Calculated properties

* tetragonal SnVHf$_2$ (space group No. 123): r²SCAN density 11.21 g/cm³, mean distance to the nearest neighbour 2.914 Å, lattice constant a 3.508 Å, lattice constant c 6.338 Å, mean distance from the Sn site to its 14 nearest neighbours 3.173 Å
* tetragonal BeLiNaGeSe$_4$ (space group No. 82), uniaxial strain ε = +0.5% along [001]: r²SCAN volume 23.1 Å³ per atom
* rhombohedral NiMo$_2$W (space group No. 166): r2SCAN-L (remark: doubtful: it includes the strain energy of another functional's geometry) formation energy 0.35 eV per atom
* cubic RhMoTi$_2$ (space group No. 225): PET-OMat-S (machine-learned potential) shear modulus (Hill average) 71.84 GPa, Young's modulus (Hill average) 190.8 GPa, elastic constant C11 326.4 GPa, elastic constant C12 113.9 GPa, elastic constant C44 55.02 GPa, Poisson's ratio (Hill average) 0.328
* RbLi3Ta4O12 (space group Im-3): SevenNet-l3i5 (machine-learned potential) bulk modulus 120 GPa
* Ba4AgAu2Bi (space group R3m), R3m order with 25% unlike pairs: HSE calculated band gap 0.00 eV
* orthorhombic SnAuBa (space group No. 47): PET-OMat-S (machine-learned potential) lowest optical phonon at the zone centre (negative if imaginary) 28.20 cm⁻¹
* trigonal SnVZrSe$_6$ (space group No. 156): r2SCAN+rVV10 formation energy -0.90 eV per atom
* tetragonal Sn$_2$Cu$_2$Y (space group No. 129), biaxially strained by -2% in the (001) plane: MACE-MPA-0 (machine-learned potential) energy relative to the unstrained cell 4.767 meV/atom, mean in-plane stress, positive in tension -1.903 GPa
* Cs2MgPb (space group Cmcm): SOGGA formation energy -0.10 eV per atom
* trigonal SrBa$_3$Ge$_2$O$_6$ (space group No. 164), biaxially strained by +2% in the (10$\bar{1}$0) plane: rSCAN calculated smallest direct gap 2.427 eV
* monoclinic Ni$_2$TeSe$_3$ (space group No. 12): r2SCAN+D3(BJ) formation energy -0.32 eV per atom